Computed values

Q: What does HSE06 with spin–orbit coupling give for electron carriers in Zn2OS (No. 122)?
A: The Seebeck coefficient at 900 K (doping 1e+18 per cm³) is -437 μV/K, the Seebeck coefficient at 900 K (doping 1e+19 per cm³) is -245 μV/K and the Seebeck coefficient at 900 K (doping 1e+20 per cm³) is -90 μV/K.

Q: What does DFT (r2SCAN) give for Ca3Al3TaSi2O14 (P321) (at 300 K)?
A: The lattice thermal conductivity is 1.7 W/(m K), the isotopically pure lattice thermal conductivity is 1.7 W/(m K), the lattice thermal conductivity in 100 nm grains is 1.6 W/(m K), the lattice thermal diffusivity is 0.71 mm²/s, the isochoric heat capacity is 2.39 MJ/(m³ K) and the heat capacity weighted anharmonic linewidth percent of frequency is 3.7.

Q: What does r2SCAN+rVV10 give for InSbTe2 (No. 160)?
A: The rms displacement along one axis at 298 K (In) is 0.166 Å, the rms displacement along one axis at 298 K (Sb) is 0.132 Å and the rms displacement along one axis at 298 K (Te) is 0.128 Å.

Task: estimate the r2SCAN with spin–orbit coupling result for valence-band holes in Ba2ZrSnO6 (No. 225).
Answer: Seebeck coefficient at 600 K (doping 1e+18 per cm³) 810 μV/K, Seebeck coefficient at 600 K (doping 1e+19 per cm³) 612 μV/K, Seebeck coefficient at 600 K (doping 1e+20 per cm³) 414 μV/K and Seebeck coefficient at 600 K (doping 1e+21 per cm³) 217 μV/K